First-principles data

| Compound | Space group | Theory | Result |
|---|---|---|---|
| tetragonal LaY₂Ag | P4/mmm, tetragonal | DFT-r2SCAN | Ag 4d orbital occupancy per atom 9.7; normalized first moment of the occupied Ag 4d projected density of states about EF -5.18 eV |
| tetragonal Zr₄NiGe | P4/mcc, tetragonal | DFT-r2SCAN | Ge 4p orbital occupancy per atom 3.0; normalized first moment of the occupied Ge 4p projected density of states about EF -2.89 eV |
| Ca5Au6 | Immm | DFT-r2SCAN | Au 5d orbital occupancy per atom 9.9; normalized first moment of the occupied Au 5d projected density of states about EF -4.78 eV |
| monoclinic Li₄Mn₃Cr(PO₄)₄ | Pm, monoclinic | r2SCAN+U | O 2p orbital occupancy per atom 5.1; centroid of the occupied O 2p PDOS (E_VBM = 0) -5.87 eV |